| compound | space group | method | result |
|---|---|---|---|
| Sr3Mg2Cu2As4 | P-3m1 | PET-OMat-S+D3(BJ) (machine-learned potential) | C44 42.14 GPa; Poisson's ratio (Voigt–Reuss–Hill average) 0.204 |
| V3W2Al | P4/mmm | PET-OMat-S (machine-learned potential) | C44 68.06 GPa; Poisson's ratio (Voigt–Reuss–Hill average) 0.324; polycrystalline longitudinal elastic wave velocity vl 5.312 km s⁻¹; S-wave velocity of the polycrystalline material 2.708 km s⁻¹; ΘD (elastic) 369.1 K |